According to r2SCAN+rVV10, SrPb2Bi2 (space group R-3m, no. 166) has a volume of 35.9 Å³/atom.